| crystal | symmetry | method | remark | mixing enthalpy with respect to P2/m Na2LaSbTe4 and P2/m Na2LaSbS4 [meV/atom] |
|---|---|---|---|---|
| Na2LaSbTe3S | Pm | r²SCAN | doubtful: the cell and its end members may not have kept one structure | -5.015 |
| Na2LaSbTe2S2 | P2/m | HSE06 | doubtful: the cell and its end members may not have kept one structure | 20.05 |